First-principles data

Calculations on a P substitutional on Se (PSe) in ScFrSe2 (P63/mmc) (1/16 substitution) with r2SCAN yield an a of 4.075 angstrom, a unit cell dimension c of 16.73 angstrom, a mean dopant-site bond length (CN = 3) of 2.677 angstrom and a relative change in volume per atom of -0.030 %. Calculations on CuAu2Sc3 (P-3m1) with r2SCAN yield an a of 4.721 angstrom and a unit cell dimension c of 11.64 angstrom. With PBEsol, we obtain for AlCu3Ti2 (Cmmm) an a of 4.126 angstrom, a b-axis length of 12.68 angstrom, a unit cell dimension c of 3.115 angstrom, a mass per unit volume of 6.386 g/cm3, a mean nearest-neighbour distance of 2.543 angstrom and a smallest interatomic separation of 2.495 angstrom. With r2SCAN, we obtain for Cs2SeF2Cl4 (I4/mmm) an a of 7.126 angstrom and a unit cell dimension c of 10.30 angstrom. With r2SCAN, we obtain for Hf3ZrRu4 (Pmmm) an a of 3.242 angstrom, a b-axis length of 4.573 angstrom and a unit cell dimension c of 9.150 angstrom. With r2SCAN, we obtain for a Zr substitutional on Nb (ZrNb) (site 4 of 4) in Nb4MgO10 (P1) (1/8 substitution) an a of 5.034 angstrom, a b-axis length of 5.648 angstrom, a unit cell dimension c of 6.936 angstrom, a mean dopant-site bond length (CN = 6) of 2.106 angstrom and a relative change in volume per atom of 1.131 %. With r2SCAN, we obtain for Ti substituting for Zr in ZrAg2 (I4/mmm) (1 in 9) an a of 3.528 angstrom, a unit cell dimension c of 9.014 angstrom, a mean dopant-site bond length (CN = 10) of 2.914 angstrom and a relative change in volume per atom of -0.775 %. With r2SCAN, we obtain for Ga2Pt9Ta (P4/mmm) an a of 3.939 angstrom and a unit cell dimension c of 11.75 angstrom. Calculations on a Sn substitutional on W (SnW) in WAs2 (C2/m) (x_Sn = 8.33%) with r2SCAN yield an a of 9.178 angstrom, a b-axis length of 3.485 angstrom, a unit cell dimension c of 7.631 angstrom, a mean dopant-site bond length (CN = 11) of 2.990 angstrom and a relative change in volume per atom of 3.189 %. Calculations on AlTaTi6C4 (P-6m2) with r2SCAN yield an a of 3.045 angstrom and a unit cell dimension c of 19.13 angstrom. Calculations on PdCoP (P4/nmm) with r2SCAN yield an a of 3.584 angstrom, a unit cell dimension c of 5.800 angstrom, a mass per unit volume of 8.752 g/cm3, a mean nearest-neighbour distance of 2.238 angstrom and a smallest interatomic separation of 2.197 angstrom. Calculations on Ag substituting for Zn in Pt2PdZn4 (I4/mmm) (1 in 16) with r2SCAN yield an a of 6.190 angstrom, a unit cell dimension c of 5.703 angstrom, a mean dopant-site bond length (CN = 12) of 2.847 angstrom and a relative change in volume per atom of 1.041 %. With HSE06, we obtain for Ti substituting for Sc (site 2 of 2) in YScO3 (R3) (1 in 8) an a of 5.640 angstrom, a unit cell dimension c of 14.70 angstrom, a mean dopant-site bond length (CN = 6) of 2.098 angstrom and a relative change in volume per atom of -0.450 %. Calculations on MnV2Ti (Immm) with PBEsol yield an a of 2.921 angstrom, a b-axis length of 4.121 angstrom, a unit cell dimension c of 8.541 angstrom, a mass per unit volume of 6.612 g/cm3, a mean nearest-neighbour distance of 2.488 angstrom and a smallest interatomic separation of 2.476 angstrom. Calculations on an As substitutional on N (AsN) (next to 2 Ga and 2 In) in Ga3InN4 (P-4m2) (1/16 substitution) with r2SCAN yield an a of 3.312 angstrom, a unit cell dimension c of 9.398 angstrom, a mean dopant-site bond length (CN = 4) of 2.350 angstrom and a relative change in volume per atom of 4.467 %. Calculations on a P substitutional on C (PC) (site 3 of 4) in TiHf2C3 (P-3m1) (1/24 substitution) with r2SCAN yield an a of 3.238 angstrom, a unit cell dimension c of 15.79 angstrom, a mean dopant-site bond length (CN = 6) of 2.434 angstrom and a relative change in volume per atom of 1.854 %.